DFT results

compound	space group	system	functional	remark	result
ZnAlSbTe	R3m, rhombohedral	-	HSE06	-	calculated minimum direct band gap 1.992 eV
ZrAu₅Sb	P4/mmm, tetragonal	-	mBEEF	-	calculated band gap 0.00 eV
ordered In₀.₅Ga₀.₅P₀.₅As₀.₅	P3m1, trigonal	-	HSE06	-	calculated band gap 1.11 eV
LaFe₂Si	C2/m, monoclinic	-	LDA	-	DOS within ~0.4 eV of EF 0.848 states/eV per atom; spin polarization near EF -11.58 %; maximum site-projected spin moment 1.734 μB
PtIn₂	Fm3̄m, cubic	+2.25% uniaxial strain along [110]	r2SCAN	without LO-TO splitting	maximum zone-center phonon frequency (no LO-TO splitting) 139 1/cm
LaIn₂BiTe₄	P2/m, monoclinic	+1.2% biaxial strain in the (001) plane	r2SCAN	-	longest Te–neighbour distance in the first coordination sphere 3.411 angstrom; strain perpendicular to the (001) plane -1.382 %
NaCa2PO	P4/mmm	-	MACE-MPA-0+D3(BJ) (machine-learned potential)	-	G_Hill 43.90 GPa; modulus of elasticity (Hill average) 107.3 GPa; elastic stiffness constant C11 133.9 GPa; elastic stiffness constant C12 40.75 GPa; elastic stiffness constant C13 23.04 GPa; elastic stiffness constant C33 137.4 GPa
ScInO₃	Pmn2₁, orthorhombic	-	rev-vdW-DF2	-	calculated band gap 2.32 eV